Computed values

According to HSE06, ordered Ta₀.₅Nb₀.₅As₀.₅P₀.₅ [Pmm2] (-3% biaxial strain in (001), no Poisson relaxation) has a calculated energy gap of 0.00 eV.
At the MACE-MPA-0 (machine-learned potential) level, ZrVCr₄ [F4̄3m] shows a B0 of 157 GPa.